DFT results

When Na2Cu2Si4O11·2H2O (P-1, triclinic) is calculated with r2SCAN+U, the mean Cu spin magnetic moment including the spin polarization it induces is 1 Bohr magnetons.

When Sr2CrSbO6 (I4/m, tetragonal) is calculated with r2SCAN+U shifted to the HSE06 gap, the n(0) is 1.97, the ion-clamped dielectric constant is 3.87, the n(589 nm) is 2.01, the long-wavelength birefringence is 0.001, the birefringence Δn at 589 nm is 0.001 and the Abbe number is 35.